Simulation summary

Zr4Co2In5 (space group P2/m), (001) surface, no spin; PBEsol; surface energy γ: 1.32 J/m²
ScCu$_2$ (103) surface (space group I4/mmm); r2SCAN; surface energy γ: 1.78 J/m²
SrNi$_2$Pt$_3$ (11$\bar{2}$0) surface (space group P6/mmm); r2SCAN; surface energy γ: 1.73 J/m²
Sc$_6$Cu$_2$O (010) surface (space group P2$_1$/c); r2SCAN; surface energy γ: 1.50 J/m²